HSE06 run on V_O–N complex near the a-HfO2/a-SiO2 interface, depth in a-HfO2 = 2.0 Å, relative to interface 1 (remark: one site in one model; this method missed its lab check) finished: isotropic N-14 hyperfine coupling constant of the atom with the largest spin density, charge state 0 = 27.2 MHz